Relaxed structures from a DFT study of the Si vacancy on Mo/Si-terminated C11b MoSi2(110)

They can include metastable forms and reference structures, such as a clean host or a free molecule. Learned potentials proposed many of the starting structures, and made any amorphous part.

A slab (Mo40Si79), relaxed in r2SCAN with the first 48 atoms held:
119
Lattice="2.2267 11.7548 0 -11.304 3.9183 0 0 0 24" pbc="T T F"
Mo 0 0 6.5
Si -2.249 1.314 6.5
Si -4.538 2.604 6.5
Si -0.02 2.604 6.5
Mo -6.787 3.918 6.5
Mo -2.269 3.918 6.5
Si -9.036 5.232 6.5
Si -4.518 5.232 6.5
Si -0.001 5.232 6.5
Si -6.807 6.523 6.5
Si -2.29 6.523 6.5
Mo -9.056 7.837 6.5
Mo -4.539 7.837 6.5
Mo -0.021 7.837 6.5
Si -6.788 9.15 6.5
Si -2.27 9.15 6.5
Si -9.076 10.441 6.5
Si -4.559 10.441 6.5
Si -0.042 10.441 6.5
Mo -6.808 11.755 6.5
Mo -2.291 11.755 6.5
Si -9.057 13.069 6.5
Si -4.54 13.069 6.5
Si -6.828 14.359 6.5
Mo -5.652 1.959 8.764
Mo -1.135 1.959 8.764
Si -7.901 3.273 8.764
Si -3.384 3.273 8.764
Si -10.19 4.564 8.764
Si -5.672 4.564 8.764
Si -1.155 4.564 8.764
Mo -7.921 5.877 8.764
Mo -3.404 5.877 8.764
Mo 1.113 5.877 8.764
Si -10.17 7.191 8.764
Si -5.653 7.191 8.764
Si -1.136 7.191 8.764
Si -7.942 8.482 8.764
Si -3.424 8.482 8.764
Si 1.093 8.482 8.764
Mo -5.673 9.796 8.764
Mo -1.156 9.796 8.764
Si -7.922 11.11 8.764
Si -3.405 11.109 8.764
Si 1.112 11.11 8.764
Si -5.694 12.4 8.764
Si -1.176 12.4 8.764
Mo -7.943 13.714 8.764
Si -2.251 1.313 11.029
Si -4.528 2.608 11.029
Si -0.01 2.611 11.034
Mo -11.302 3.92 11.012
Mo -6.785 3.915 11.011
Mo -2.267 3.919 11.012
Si -9.04 5.228 11.03
Si -4.527 5.231 11.031
Si -0.007 5.23 11.03
Si -6.798 6.528 11.04
Si -2.286 6.526 11.03
Mo -9.051 7.84 11.022
Mo -4.537 7.827 11.01
Mo -0.024 7.84 11.011
Si -6.794 9.147 11.027
Si -2.281 9.147 11.027
Si -9.067 10.446 11.04
Si -4.559 10.441 11.049
Si -0.034 10.448 11.029
Mo -6.816 11.761 11.01
Mo -2.286 11.757 11.005
Si -9.063 13.062 11.031
Si -4.547 13.061 11.027
Si -6.824 14.361 11.03
Mo -5.645 9.812 13.216
Mo -5.646 1.957 13.255
Mo -1.122 1.967 13.265
Si -7.902 3.259 13.3
Si -3.374 3.275 13.31
Si -10.182 4.562 13.313
Si -5.672 4.557 13.307
Si -1.153 4.571 13.313
Mo -7.918 5.854 13.258
Mo -3.411 5.875 13.263
Mo 1.095 5.892 13.258
Si -10.144 7.206 13.322
Si -5.676 7.216 13.343
Si -1.148 7.197 13.3
Si -7.922 8.493 13.34
Si -3.443 8.48 13.314
Si 1.087 8.485 13.307
Mo -1.155 9.803 13.255
Si -7.912 11.077 13.343
Si -3.406 11.109 13.299
Si 1.119 11.117 13.31
Si -5.704 12.385 13.314
Si -1.17 12.404 13.295
Mo -7.948 13.709 13.263
Mo -6.791 3.867 15.447
Mo -0.069 7.858 15.447
Mo -2.283 11.759 15.436
Si -2.217 1.332 15.53
Si -4.543 2.586 15.532
Si 0.031 2.635 15.528
Mo -11.284 3.928 15.459
Mo -2.251 3.931 15.459
Si -9.002 5.238 15.541
Si -4.524 5.207 15.535
Si 0.021 5.259 15.542
Si -2.365 6.566 15.524
Mo -4.587 7.831 15.482
Mo -9.008 7.864 15.469
Si -2.292 9.184 15.525
Si -4.575 10.432 15.502
Si -0.061 10.445 15.531
Mo -6.837 11.716 15.482
Si -4.521 13.034 15.525
Si -9.081 13.076 15.535
Si -6.828 14.273 15.524
Si -6.81 6.45 15.577
Si -9.142 10.475 15.577
